According to DFT (PBEsol), tetragonal YSc2InN (space group #123) (remark: doubtful: the cell and its end members may not have kept one structure) has an enthalpy of mixing ΔH_mix from the Pm-3m end members Sc3InN and Y3InN of 28.13 meV atom⁻¹.